Computed values

| formula | space group | system | theory | remark | result |
|---|---|---|---|---|---|
| beta-Ga2Se3 | Cc | Ni substituting for Ga (site 2 of 2), 1 in 12 | r2SCAN+rVV10 | doubtful: it includes the strain energy of another functional's geometry | substitution energy 1.85 eV |
| monoclinic arsenic trioxide | C2 | 2D sheet, 1-layer | HSE12s | - | ionization energy 6.89 eV |
| YV6Sn6 | P6/mmm | Bi substituting for Sn (6-fold site), 1 in 18 | DFT-r2SCAN | - | lattice constant a 5.489 Å; lattice constant c 9.216 Å; mean distance from the doped site to its 6 nearest neighbours 2.812 Å; change in volume per atom 0.409 % |
| hexagonal Co2Nb(10-10) slab | P63/mmc | 8.2 Å thick layer | DFT-r2SCAN | doubtful | work function 4.11 eV |
| WMn2Si | P4/mmm | As substituting for Si, 1 in 8 | DFT-HSE06 | doubtful: it includes the strain energy of another functional's geometry | substitution energy 1.21 eV |
| hexagonal Pd3Pt | P-6m2 | - | HSEsol | - | computed band gap 0.00 eV |
| SrPtAuSn2 | - | (100) film, about 9 Å thick (on the ordered crystal's own axes), with Ge for the outermost Sn | WC | - | work function 3.74 eV |
| monoclinic Hg6CdTe7 | Cm | neutral Te vacancy (VTe) (site 7 of 7), 42-atom supercell, referenced to the pure elements | DFT-r2SCAN | - | formation energy 1.43 eV |
| tetragonal Al3PdSr(1 0 0) slab | I4mm | 8.7 Å thick layer | optB88-vdW | - | computed band gap 0.00 eV |
| tetragonal ordered Hf0.5Zr0.5TaGe | I4mm | W at the Ta position (WTa), 1/10 substitution | r2SCAN+SOC | doubtful: it includes the strain energy of another functional's geometry | substitution energy 0.36 eV |
| orthorhombic ordered Hg0.5Zn0.5Se0.5Te0.5 | Pmn21 | - | r2SCAN+SOC | - | formation energy -0.46 eV per atom |
| rhombohedral TlAsTe2(11-20) slab | R3m | 8.3 Å thick layer | DFT-HSE06 | - | mean distance to the nearest neighbour 2.762 Å; distance between the film's outermost nuclei 7.052 Å; shortest distance between two atoms 2.604 Å |
| rhombohedral PbZnF6(11-20) slab | R-3 | 13.1 Å thick layer | HISS+SOC | - | electron affinity 6.59 eV |
| tetragonal TcRb2Cl2Br4(1 0 1) slab | I4/mmm | 17.5 Å thick layer | DFT-r2SCAN | - | mean distance to the nearest neighbour 2.676 Å; distance between the film's outermost nuclei 14.78 Å; shortest distance between two atoms 2.345 Å |
| trigonal ordered HfSnS1.5Se2.5 | P3m1 | Bi at the Se position (BiSe) (site 3 of 5), 1/15 substitution | MACE-MPA-0+D3(BJ) (machine-learned potential) | - | substitution energy 2.24 eV |
| monoclinic manganese gallate | C2/m | - | r2SCAN+rVV10 | not the ground state | magnetic moment 0.71 μB per atom |